Computed values

Task: estimate the r2SCAN result for KTaO2F in P3121.
Answer: least plasma energy over polarisations 3.64 eV, ratio of the second-greatest to the greatest of the three principal plasma energies 1, share of sunlight that a flat surface absorbs 41 %, transmittance of daylight through a film 10 nm thick 89 %, plasmonic quality −ε1/ε2 at 633 nm 1.62 and reflectance at 633 nm 61 %